Computed values

single Co atom adsorbed on a pseudomorphic Zn bilayer on Cu(111) / transition-state theory on r2SCAN+rVV10 (remark: not checked against measurements; the added element's arrangement is assumed; only a scale, as the barrier is under 3 kT) / site-to-site jump frequency per path along the easiest direction at 25 °C 5.1e+11 s⁻¹ / site-to-site jump frequency per path along the easiest direction at 100 °C 6.8e+11 s⁻¹ / site-to-site jump frequency per path along the easiest direction at 250 °C 9.6e+11 s⁻¹ / site-to-site jump frequency per path along the easiest direction at 400 °C 1.2e+12 s⁻¹
atomic Ni on a single PtS₂ sheet (1T polytype, isolated adatom) / transition-state theory on HSE06//r2SCAN+rVV10 with r2SCAN+rVV10's prefactor (remark: the same calculation in r2SCAN+rVV10 missed its lab check on barriers) / site-to-site jump frequency per path along the easiest direction at 25 °C 2.7e+09 s⁻¹ / site-to-site jump frequency per path along the easiest direction at 100 °C 1.1e+10 s⁻¹ / site-to-site jump frequency per path along the easiest direction at 250 °C 5.7e+10 s⁻¹ / site-to-site jump frequency per path along the easiest direction at 400 °C 1.4e+11 s⁻¹